According to HSE06@PBE, 1T-stannic selenide has a calculated Eg of 0.87 eV. As measured, it has a band gap of 1.03 eV.